At the r²SCAN level, near-interfacial V_O in model 2 of an amorphous SiO2/InGaZnO4 bilayer, both layers amorphous (distance from interface 1 into the amorphous InGaZnO4: 1.2 Å) (remark: one site in one model; one charge is only metastable; the defect moves or rebonds away from this site; an unsure charge correction; a lower structure may be missing; the same calculation in HSE06 missed its lab check) shows a thermodynamic transition level ε(+2/+1) relative to the valence band maximum of amorphous InGaZnO4 of 4.57 eV and a thermodynamic transition level ε(+2/0) relative to the valence band maximum of amorphous InGaZnO4 of 2.93 eV.